Calculated properties

- orthorhombic WNb(0 1 0) slab (Cmme), d_slab = 6.8 Å: PBEsol surface energy 3.1 J/m²